Calculated properties

amorphous In2O3, O atom (bonded to 3 In; to 4 In without the defect; 2.99 Å from the defect) at an O vacancy holding one H (charge +1; as H on metal; the missing O was bonded to 4 In; nearest metals In at 2.2 Å, In at 2.2 Å, In at 2.4 Å, In at 2.6 Å and In at 3.6 Å)
functional: r2SCAN meta-GGA
remark: such values missed their lab check; a learned potential made the glass; includes a lasting rearrangement of the glass
¹⁷O C_Q: 5.49 MHz
electric field gradient asymmetry parameter: 0.06

monoclinic (P21/c) HfO2 with Y on 9.38% of the cation sites and P on 9.38% of the cation sites, stress-free, one quasi-random Hf26Y3P3O64 cell
functional: r2SCAN meta-GGA
remark: not checked against measurements
pseudocubic short-axis length: 5.154 Å
intermediate-length cell edge in the pseudocubic setting: 5.218 Å
long-axis lattice parameter of the pseudocubic cell: 5.389 Å

amorphous SiBCN containing 8 atomic percent hydrogen (modeled as Si$_{28}$B$_{24}$N$_{54}$C$_8$H$_{10}$), one Ne atom, at one cell's bottleneck, in a ring of 3 Si, 4 B, 1 C and 6 N atoms, centred 1.41 Å from the nearest atom of the undisturbed glass, closest contact Ne to H 1.88 Å, at the transition state
functional: r²SCAN+rVV10
remark: the glass is a bond-switching model
Bader charge on Ne: -0.05 e
maximum displacement d$_{max}$ of any glass atom: 0.50 Å
strain energy E$_{strain}$ of the host glass: 0.23 eV

AlOF (amorphous), reaction Al* + 3 F* + 2 NH3(g) → Al vacancy + AlF3(NH3)2(g) at a top Al atom (originally bonded to 4 F and 2 O), 1.39 nm² supercell with the surface rebuilt
functional: r²SCAN+rVV10
remark: not checked against measurements; one site of one small amorphous model
overall energy of reaction per atom etched: 2.74 eV